DFT results

Crystal	Symmetry	Functional	Plasma frequency [eV]	Rms Fermi velocity [×10⁵ m/s]	Resistivity times mean free path [×10⁻¹⁶ Ω m²]	Lowest plasma frequency [eV]	Highest plasma frequency [eV]	Resistivity times mean free path along best axis [×10⁻¹⁶ Ω m²]
monoclinic LaCuAg	C2/m	r²SCAN	3.75	4.32	16.2	2.92	4.53	11.5